| Compound | Symmetry | Case | Theory | Distance from the K atom to its nearest neighbour, In (charge +1) [Å] |
|---|---|---|---|---|
| zinc-blende InSb | F-43m | interstitial K | HSE06 | 3.05 |